DFT results

[r²SCAN] c-BN, point defect Ge_{B}, net charge +1 e: distance from Ge to N (the 4 nearest N) = 1.77 Å, stretching force constant between Ge and N (the 4 nearest N) = 26.6 eV/Å²
[HSE] wurtzite AlN (P63mc), Ge on Al's site, charge -1: distance from Ge to N (the 3 nearest N) = 2.01 Å, stretching force constant between Ge and N (the 3 nearest N) = 7.5 eV/Å², distance from Ge to N (the 4th nearest N) = 2.71 Å, stretching force constant between Ge and N (the 4th nearest N) = 0.8 eV/Å²
[HSE] wurtzite InN (P63mc), point defect Ge_{In}, net charge +1 e: distance from Ge to N (the nearest N) = 1.92 Å, stretching force constant between Ge and N (the nearest N) = 9.2 eV/Å², distance from Ge to N (the 2nd to 4th nearest N) = 1.93 Å, stretching force constant between Ge and N (the 2nd to 4th nearest N) = 8.4 eV/Å²